Calculated properties

Calculations on Ti6Ga2O in Fm-3m with the study of doping limits (r2SCAN, against HSE06's band edges) yield an n-type doping limit below the conduction band minimum of -0.44 eV and a Fermi-level limit for hole doping, measured upward from the top of the valence band of -0.21 eV. Calculations on tetragonal In₂MgTe₄(100) surface in I4̄ with r2SCAN+rVV10 (remark: about 0.4 eV less on a face of like energy) yield an EA (semi-local DFT) of 4.36 eV and an ionisation potential from a semi-local functional of 6.03 eV. With DFT-PBEsol, we obtain for rhombohedral Ni₆HfSi₄(112̄3) surface in R3̄m (spin polarisation off) an E_vac − E_F of 4.69 eV. Calculations on rhombohedral WTi₁₂Zr₃Ba₁₆O₄₈ in R3m with r2SCANh (remark: the magnetic order is undecided) yield a maximum local moment m_max of 0.69 Bohr magnetons and a magnetization of 0.02 T.